HSE06 predicts that Al substituting for Ga (next to 8 Ga, 2 La and 2 Sc) in LaScGa6 [P4/mmm] (1 in 24) has a substitutional energy of 0.1 eV.
HSE06 predicts that a Ga substitutional on Si in tetragonal CeMo2CSi2 [#123] (on 1 of 8 sublattice sites) has a substitutional energy of 0.4 eV.
PBEsol predicts that a neutral Cr-site vacancy in tetragonal Nb2CrMn [#123] (32-atom supercell, elemental reference states) has an E_f of 1.7 eV.
HSE06 gives tetragonal Y2MnIr4Si3 [#115] (remark: not the ground state) a mean density of states in a window of roughly ±0.4 eV centred on EF of 0.390 states/eV per atom, a spin polarization P close to the Fermi level of -1.35 % and a maximum spin magnetic moment on a single atom of 4.018 μB.
PET-MAD-S 1.6 (machine-learned potential) gives monoclinic ordered CdS0.2Te0.2Se0.6 [#8] a B0 of 58 GPa.
LDA predicts that tetragonal HfFeNiSi2 [#119] has a mean density of states in a window of roughly ±0.4 eV centred on EF of 0.625 states/eV per atom.
PBEsol predicts that the (001) surface of monoclinic VGe2O6 [#15] (t_film = 7.8 Å) has an electron affinity χ of 6.9 eV.
PBEsol gives the (100) surface of tetragonal Ge3Si2C [#119] (film thickness: 3.7 Å, termination: H) an excess energy per unit surface area vs. the bulk and free H2 molecules of -0.095 J m-2.
LDA gives monoclinic Sc6GeS5 [#12] (remark: doubtful: it includes the strain energy of another functional's geometry) an E_f of -1.9 eV/atom.
HISS gives the (101) surface of tetragonal V5S4 [#87] (t_film = 11.8 Å) a mean density of states in a window of roughly ±0.2 eV centred on EF of 0.290 states/eV per atom.
MACE-MPA-0 (machine-learned potential) gives neutral O in an interstitial position in hexagonal ScPd6Sn2 [#189] (27-atom supercell, elemental reference states) an E_f of -1.5 eV.
vdW-DF2 gives neutral interstitial P in monoclinic SrP4 [#14] (supercell of 30 atoms, under phosphorus-rich conditions) (remark: doubtful: it includes the strain energy of another functional's geometry) an E_f of 1.5 eV.
MS0 predicts that the (110) surface of tetragonal MgYAu2 [#123] (t_film = 4.8 Å) has a surface energy of 0.9 J m-2.
r²SCAN+D3(BJ)+SOC predicts that a neutral Al-site vacancy in trigonal BaMgZn2Al2 [#164] (24-atom supercell, elemental reference states) (remark: doubtful) has an E_f of 0.8 eV.
LDA gives Br substituting for Se (4-fold site) in W4AlSe8 [F-43m] (1 in 16) (remark: doubtful: it includes the strain energy of another functional's geometry) a substitutional energy of 0.1 eV.
optB88-vdW gives rhombohedral CoNiCu2 [#166] a total magnetic moment per atom of 0.4 μ_B/atom.